Simulation summary

r2SCAN+rVV10 gives tetragonal (P42/nmc) ZrO2 with La on 12.5% of the cation sites and compensating vacancies on 3.12% of the O sites (clamped to the polar phase's (001) plane at -2% biaxial strain, in its own lowest orientation, one quasi-random Zr28La4O62 cell) (remark: this method missed its lab check) an energy relative to the monoclinic film of -71.7 meV per formula unit.
r²SCAN gives P42/nmc tetragonal ZrO₂, Ga on 12.5% of cation sites, compensating O vacancies on 3.12% of O sites (in-plane cell vectors of the polar phase's (001) plane scaled by -2% biaxial strain, own orientation of lowest energy, one special quasi-random Zr₂₈Ga₄O₆₂ cell) (remark: the same calculation in r2SCAN+rVV10 missed its lab check; the tetragonal cell is distorted, and is tetragonal only on average) an energy relative to the monoclinic film of 6.3 meV per formula unit.